Simulation summary

formula, symmetry, system, theory, remark, result
MgCu3Zn9, P-1, "neutral Mg_{Zn} (14-fold site), 26 atoms per supercell", r2SCAN+D3(BJ), -, density of states within about 0.4 eV of the Fermi level 0.267 states/eV per atom
Pd2PtAl, P4/mmm, -, r2SCAN, -, volume 14.6 Å³/atom
Y2SSe2, Cmcm, "neutral V_{S}, 30 atoms per supercell", r2SCAN, "doubtful: the moment doesn't fit the electron count, so bands are partly filled on this k-mesh", net spin moment of the cell 0.889 μB; largest spin moment on one atom 0.053 μB
B2 ruthenium aluminide, -, "Hf_{Al}, 1/16 substitution", LDA, -, density of states within about 0.4 eV of the Fermi level 0.754 states/eV per atom
NiPtSi4, P4/mmm, -, OFR2, -, calculated band gap 0.00 eV
La2Pt3InGa4, C222, "Pb_{Ga} (site 1 of 3), 1/12 substitution", optB86b-vdW, doubtful: it includes the strain energy of another functional's geometry, substitution energy 1.24 eV
La3Pt2CuIn3 (10-10), P-62m, 13.3 Å thick film, PBEsol, -, density of states within about 0.2 eV of the Fermi level 0.747 states/eV per atom
PdPt3Se8, R-3, -, LDA+SOC, -, density of states within about 0.4 eV of the Fermi level 0.586 states/eV per atom
ScSbTe, I4/mmm, "(100) surface, 8.3 Å film", r2SCAN+D3(BJ), doubtful: the cell isn't fully relaxed, work function 4.33 eV
In2GaP3, P21, -, r2SCAN, -, calculated widest gap near the Fermi level 1.355 eV; calculated gap between filled and empty levels 1.355 eV
GdPd2In, Fm-3m, "(110) surface, 4.8 Å film", HISS, -, work function 3.05 eV
CsCdTlCl6, P312, -, HSE06, -, formation energy -1.27 eV/atom
La8As4PSe3, R-3m, "neutral V_{As} (site 1 of 2), 32 atoms per supercell", r2SCAN, -, density of states within about 0.4 eV of the Fermi level 0.461 states/eV per atom
In3Al2PSb4 (11-20), R3m, 6.6 Å thick film, HSE06, -, ionization energy 5.25 eV
Ta4Rh5In, P4/mmm, "(110) surface, 8.1 Å film", PBEsol, -, surface energy 2.55 J/m2
MgCd2S3, P3m1, "neutral V_{Cd} (site 1 of 2), 24-atom supercell, referenced to the pure elements", r2SCAN+D4, doubtful: it includes the strain energy of another functional's geometry, formation energy 4.68 eV
NiAs-type aluminum phosphide (11-20), P63/mmc, 7.2 Å thick film, SevenNet-0 (machine-learned potential), -, surface energy 0.27 J/m2
CsPbBiCl6, P312, -, PET-OMat-S (machine-learned potential), -, formation energy -1.51 eV/atom
In2SbTe, P4/mmm, -, r2SCAN, -, density of states within about 0.2 eV of the Fermi level 0.304 states/eV per atom; mean Fermi velocity 10.61 10⁵ m/s
SrCoSeO6, P312, -, PBEsol, -, lowest optical phonon at the zone centre (negative if imaginary) 123.4 cm⁻¹
ScAgZn2 (110), Fm-3m, 4.5 Å thick film, r2SCAN+SOC, -, density of states within about 0.2 eV of the Fermi level 0.573 states/eV per atom
Hf2Ir, Fd-3m, -, PBEsol, -, density of states within about 0.4 eV of the Fermi level 0.883 states/eV per atom; shear modulus (Hill average) 46.29 GPa; Young's modulus (Hill average) 127.1 GPa; elastic constant C11 229.0 GPa; elastic constant C12 136.3 GPa; elastic constant C44 46.25 GPa
Pb7S5SeTe, Cm, "neutral V_{Pb} (site 4 of 7), 42 atoms per supercell", r2SCAN, -, mean outward shift of the defect site's first shell of neighbours 0.109 Å; largest shift of a host atom 0.175 Å
PdNi2Si3, P4mm, "Sb_{Si} (site 1 of 6), 1/24 substitution", r2SCAN, -, substitution energy 1.99 eV
Na4InBr5, -, "(100)-oriented film, ~14 Å slab cut parallel to {310} of the cubic parent structure, with Li occupying the outermost Na sites", PBEsol, -, calculated smallest direct gap 2.302 eV
Pd2InSb, P21/c, -, SevenNet-l3i5 (machine-learned potential), -, volume 20.0 Å³/atom
GeS (germanium monosulfide), -, two-dimensional structure, r2SCAN, doubtful, ionization energy 6.73 eV
KHfO3, C2/m, -, PBEsol, -, formation energy -2.59 eV/atom
Zr3N2, R3m, -, PET-OMat-S (machine-learned potential), doubtful: the cell is unstable against strain in DFT, bulk modulus 165 GPa
Ti8N4O, P-4m2, "P_{N} (site 2 of 3), 1/8 substitution", rMS-RPBEl, -, density of states within about 0.4 eV of the Fermi level 0.609 states/eV per atom
K2MgCoH6, P-3, "neutral V_{K}, 30 atoms per supercell", BLYP, -, density of states within about 0.4 eV of the Fermi level 0.238 states/eV per atom
Fe6Ga2B, P31m, "Ge_{Ga}, 1/6 substitution", PBEsol+DMFT, -, largest lasting moment of a d shell in the paramagnet 1.838 μB; largest instantaneous moment of a d shell 2.335 μB